With transition-state theory on HSE06-D3(BJ)//r2SCAN+rVV10, we obtain for tricarbonyl(cycloheptatriene)molybdenum adsorbed on a full inhibitor layer of butylphosphonic acid (bound by BuPO3H2 + OH* → PC4H10O3* + H2O; 3.4 per nm²), less one molecule per cell, on a-SiO2 (4.1 OH/nm²) (1.45 nm² cell, gas at 10 Pa) (remark: not checked against measurements; one patch of a glass that a learned potential made; the slab has a lower form; with estimated vibrations) a log10(θ) at adsorption-desorption equilibrium for the intact molecule, 250 °C, reactions ignored of -8.0.

Calculations on an O atom (bonded to 3 In and 1 Zn at 2.06 to 2.21 Å) in non-crystalline In–Ga–Zn oxide with [In]:[Ga]:[Zn] = 4:2:3 (defect-free, quenched sample 5) with LAK on r2SCAN geometries (remark: such values missed their lab check; a learned potential made the glass) yield a nuclear quadrupole coupling constant C_Q of ¹⁷O of -1.89 MHz.

With DFT-PBEsol, we obtain for the band of the in-plane vibration of H bonded to three Ru (2 modes per cell) at the reacting site before the step Cl* + H* → HCl (earlier: HCl dissociates at a bond to H) on bare Ru(0001) (1.0 nm² cell) (remark: not checked against measurements) an IIR per cell (E ⊥ surface) of 0.1 km/mol.

Calculations on a Zn atom (bonded to 4 O; 2.48 Å from the defect) at interstitial H (charge +1; as a hydroxyl; nearest metals Ga at 2.4 Å, Zn at 2.5 Å, In at 2.7 Å, Ga at 2.8 Å and In at 3.1 Å) in InGaZnO4 in the amorphous state with DFT (r2SCAN) (remark: such values missed their lab check; a learned potential made the glass) yield a zinc-67 quadrupolar coupling C_Q of 18.8 MHz and a η (EFG) of 0.45.